Computed values

Q: What does BEEF-vdW give for orthorhombic AgLa₆Mg₅(100) [Cmmm] (8.2 Å thin film)?
A: The computed bandgap energy is 0.0 eV.

Task: estimate the AM05 result for trigonal Zr₃HfSb₂P₂(11-20) [P3m1] (5.7 Å thin film) (remark: doubtful: it includes the strain energy of another functional's geometry).
Answer: γ_surf 1.7 J/m²

In the lab, bulk YNbO4 (C2/c) shows an optical gap of 4.4 eV (luminescence excitation spectrum).
Q: What does SCAN+rVV10 give for tetragonal yttrium niobate(001) (8.2 Å thin film)?
A: The computed Eg^dir is 4.357 eV.

Task: estimate the AM05 result for a neutral Cu interstitial in Ge5Si [C2] (48-atom cell, Si-rich) (remark: doubtful: it includes the strain energy of another functional's geometry).
Answer: E_f 0.9 eV

Task: estimate the vdW-DF3-opt1 result for silicon substituting for aluminum (site 2 of 4) in trigonal Al₄Ga₂AsSb₅ [P3m1] (sublattice concentration 1/16) (remark: doubtful: it includes the strain energy of another functional's geometry).
Answer: energy of substitution 1.3 eV

Q: What does HISS give for orthorhombic BiNa₂Rb(010) [Pmmn] (10.8 Å thin film)?
A: The computed bandgap energy is 0.7 eV.

Q: What does PET-OMat-S (machine-learned potential) give for rhombohedral GaPt₆Ba₂As(11-20) [R-3m] (6.7 Å thin film)?
A: The γ_surf is 0.8 J/m².

Task: estimate the HSE result for orthorhombic GeSi₅(010) [Pmn2₁] (hydrogen-terminated film, 11.6 Å thick).
Answer: computed bandgap energy 1.5 eV

Q: What does HISS give for tetragonal CoMgGe(100) [P4/nmm] (5.8 Å thin film) (remark: doubtful: it includes the strain energy of another functional's geometry)?
A: The γ_surf is 1.7 J/m².

Task: estimate the HLE16 result for monoclinic GaInSSe [C2/m].
Answer: computed largest eigenvalue gap in the neighborhood of the Fermi level 1.572 eV and computed HOMO-LUMO gap 1.572 eV

Q: What does PBEsol+SOC give for neutral antisite aluminum on the arsenic sublattice (site 2 of 3) in tetragonal Al₇P₂As₅ [I-4m2] (70-site supercell)?
A: The net spin magnetisation per cell is 2 μB, the maximum spin magnetic moment on a single atom is 0.157 μB and the maximum absolute local orbital moment is 0.001 μB.

Task: estimate the mBEEF result for the (110) surface of MgZrPtAg [F-43m] (4.6 Å film).
Answer: workfunction 4.2 eV

Task: estimate the HSE result for lead substituting for gallium in orthorhombic GaSr₄Si₃ [Pmm2] (sublattice concentration 1/4) (remark: doubtful: the average over energy may be far from the value at the Fermi level itself, and can even change the other way).
Answer: DOS within ~0.4 eV of EF 0.245 states/eV per atom

Task: estimate the GGA-PBEsol result for rhombohedral In₂Ti₂N [R-3m].
Answer: formation enthalpy -0.9 eV atom⁻¹

Q: What does GGA-PBEsol give for the (11-20) surface of IrCo2Pt [R-3m] (4.0 Å film)?
A: The γ_surf is 2.7 J/m².

Task: estimate the HISS result for monoclinic Ga₄SiO₈(001) [C2/m] (15.1 Å thin film).
Answer: computed bandgap energy 3.9 eV

Task: estimate the HSE03 result for a 2D slab of monoclinic SnZrHf₂S₈ [Pm] (2 ML).
Answer: computed bandgap energy 1.5 eV

Task: estimate the r2SCAN+SOC result for monoclinic Sn₂CuPdLa(010) [P2₁/m] (13.4 Å thin film).
Answer: computed bandgap energy 0.0 eV

Q: What does r2SCAN+D3(BJ)-ATM give for a neutral zinc monovacancy (site 2 of 2) in monoclinic Zn₄Mg₃O₇ [C2/m] (28-site supercell)?
A: The net spin magnetisation per cell is 2 μB and the maximum spin magnetic moment on a single atom is 0.297 μB.

Task: estimate the PET-OMat-S (machine-learned potential) result for sulfur substituting for antimony in monoclinic Ga₅PAs₃Sb [Cm] (sublattice concentration 1/5).
Answer: energy of substitution -0.8 eV

Task: estimate the HISS result for a film, in (010) orientation, of manganese orthogermanate (~14 Å thick, outermost Mn replaced by Mg).
Answer: maximum spin magnetic moment on a single atom 4.374 μB

Q: What does MS1 give for Ca2NbN3 [C2/c]?
A: The mh* (harmonic average over directions) is 0.582 m_e.

Q: What does rVV10 give for monoclinic Mo₂NbSe₆ [Cm]?
A: The DOS within ~0.4 eV of EF is 0.440 states/eV per atom.

Q: What does r²SCAN give for K3B6O10Br [R3m]?
A: The computed largest eigenvalue gap in the neighborhood of the Fermi level is 5.934 eV and the computed HOMO-LUMO gap is 5.934 eV.

Task: estimate the HSE06+D3 result for a 2D slab of monoclinic TiZrHf₂S₈ [Pm] (1 monolayer).
Answer: CBM depth below vacuum 5.3 eV

Q: What does r²SCAN give for tetragonal Ni₄MgAs₂(001) [P4₂/mnm] (3.7 Å thin film)?
A: The computed bandgap energy is 0.0 eV.

Q: What does MACE-MPA-0+D3(BJ) (machine-learned potential) give for MgZnO2 [P-6m2]?
A: The V/N is 11 Å3/atom.

Task: estimate the GGA-PBEsol result for tetragonal Mn₆Mo₃CrV₂ [I4mm].
Answer: V/N 12 Å3/atom

Task: estimate the r2SCAN+D3(BJ) result for lithium substituting for vanadium in zircon-type bismuth vanadate (12.5% Li doping).
Answer: net spin magnetisation per cell 2 μB and maximum spin magnetic moment on a single atom 0.354 μB

Q: What does GAM give for orthorhombic LiNaTe(010) [Pnma] (11.4 Å thin film)?
A: The CBM depth below vacuum is 2.7 eV.

Task: estimate the GGA-PBEsol result for monoclinic GaRu₃NiY₄ [Cm].
Answer: formation enthalpy -0.4 eV atom⁻¹

Task: estimate the HSE06+D3(BJ) result for a neutral Se vacancy in TiSn3S6Se2 [P-3m1] (36-atom cell, from the pure elements) (remark: doubtful: it includes the strain energy of another functional's geometry).
Answer: E_f 1.8 eV